We ran PBEsol ΔSCF on r2SCAN+rVV10 geometries on a surface Hf atom (bonded to 7 O; 1.8 Å below the adsorbate-free surface's top heavy atom) beside intact adsorbed TaCl5 on hydroxylated monoclinic HfO2(-111), with 2.3 terminal OH and 2.3 bridging OH per nm² (coverage 0.76 per nm²) (remark: its lab check passed, but had no case like this; its calibration, in a metal, may not carry over; a bond of the surface opens; less sure for a transition metal in a compound) and found that its Hf 4f7/2 binding energy (referenced to the vacuum level of the adsorbate-free surface, calibrated to one measured line) is 21.13 eV.